Calculated properties

DFT (r2SCAN) gives Ca2Pd4P3 (space group I-4m2, #119) a V_zz at the Ca nucleus of 0.81 ×10²¹ V/m², an asymmetry parameter η of the Ca EFG tensor of 0.66, an absolute value of eQV_zz/h at the calcium nucleus of 0.800 MHz and a highest nuclear quadrupole resonance frequency of calcium of 0.164 MHz.